Computed values

Within r²SCAN, scheelite-type LiLuF4 is found to have a bulk modulus B of 93 GPa. As measured, LiLuF4 (I41/a) has a bulk modulus of 85 GPa (scheelite, 298 K, Birch-Murnaghan fit, synchrotron powder XRD).